First-principles data

LaNi2Si2 in I4/mmm, #139, (112) slab by r2SCAN (remark: on (112), O next to La and Ni, H to Si) => H2O dissociated-state energy with the fragments next to each other (r2SCAN meta-GGA) -1.55 eV
HoAl3 in Pm-3m, #221, (111) slab by r2SCAN (remark: on (111), next to Al and Ho) => H2O dissociated-state energy with the fragments next to each other (r2SCAN meta-GGA) -1.94 eV
Nb3B2 in P4/mbm, #127, (201) slab by r2SCAN (remark: on (201), O next to Nb, H to B and Nb) => H2O dissociated-state energy with the fragments next to each other (r2SCAN meta-GGA) -2.70 eV
YCoGe in Pnma, #62, (101) slab by r2SCAN (remark: on (101), next to Co and Y) => H2O dissociated-state energy with the fragments next to each other (r2SCAN meta-GGA) -2.24 eV
Nd3Pd5Sn5 in C2/m, #12, (100) slab by r2SCAN (remark: on the Nd side of (100), O next to Nd, H to Nd, Pd and Sn) => H2O dissociated-state energy with the fragments next to each other (r2SCAN meta-GGA) -1.33 eV
RhInSb in F-43m, #216, (110) slab by r2SCAN (remark: on (110), O next to In and Rh, H to Rh) => H2O dissociated-state energy with the fragments next to each other (r2SCAN meta-GGA) -0.36 eV
La3Pt4In7 in C2/m, #12, (112) slab by r2SCAN (remark: on (112), O next to In and La, H to Pt) => H2O dissociated-state energy with the fragments next to each other (r2SCAN meta-GGA) -1.58 eV
SrNi2Si2N in I4/mmm, (101) surface by r2SCAN (remark: on (101), O next to Ni and Sr, H to Ni and Si) => H2O dissociated-state energy with the fragments next to each other (r2SCAN meta-GGA) -1.28 eV
211 MAX phase Ti2AlC, (0001) slab by r2SCAN (remark: on the Al side of (0001), next to Al) => H2O dissociated-state energy with the fragments next to each other (r2SCAN meta-GGA) -1.34 eV
Ta4NbC4 in I4/m, #87, (001) slab by r2SCAN (remark: on (001), O next to Ta, H to Nb and Ta) => H2O dissociated-state energy with the fragments next to each other (r2SCAN meta-GGA) -1.65 eV
FeCo3 in Pm-3m, #221, (111) slab by r2SCAN (remark: on (111), O next to Fe, H to Co) => H2O dissociated-state energy with the fragments next to each other (r2SCAN meta-GGA) -0.72 eV
HfZrN in Pmn21, (011) surface by r2SCAN (remark: on the Zr side of (011), O next to Zr, H to Hf and Zr) => H2O dissociated-state energy with the fragments next to each other (r2SCAN meta-GGA) -3.64 eV
V6MnSi in Pm-3, (210) surface by r2SCAN (remark: on (210), O next to V, H to Mn and V) => H2O dissociated-state energy with the fragments next to each other (r2SCAN meta-GGA) -2.60 eV
Zr6N5 in C2/m, #12, (131) slab by r2SCAN (remark: on (131), next to Zr) => H2O dissociated-state energy with the fragments next to each other (r2SCAN meta-GGA) -2.53 eV
BaZnInPb2 in I4mm, #107, (112) slab by r2SCAN (remark: on the In side of (112), next to Ba and In) => H2O dissociated-state energy with the fragments next to each other (r2SCAN meta-GGA) -0.77 eV
HfNb6Mo2 in C2/m, (010) surface by r2SCAN (remark: on (010), O next to Hf and Nb, H to Mo and Nb) => H2O dissociated-state energy with the fragments next to each other (r2SCAN meta-GGA) -2.76 eV